- zinc-blende InAs [F-43m], Sn on In's site, charge +1: hybrid DFT (HSE06) shortest Sn–As distance around Sn (×4) 2.64 angstrom, force constant k of the Sn–As stretch (4 nearest As atoms) 5.7 eV/Å²